Computed values

Formula  Case  Functional  Remark  log₁₀ of the equilibrium fractional surface coverage of the undissociated molecule at 250 °C, reactions excluded
amorphous SiO2 with 4.1×10¹⁴ OH/cm²  (cyclopentadienyl)tris(dimethylamido)hafnium adsorbed on a full inhibitor layer of trimethoxy(phenyl)silane (bound by SiPh(OMe)3 + H* → SiC8H11O2* + CH4O; 2.1 per nm²), 1.45 nm² supercell, gas pressure 10 Pa  transition-state theory on optB88-vdW//r2SCAN+rVV10  not checked against measurements; one patch of a glass that a learned potential made; the slab has a lower form; with estimated vibrations  -6.4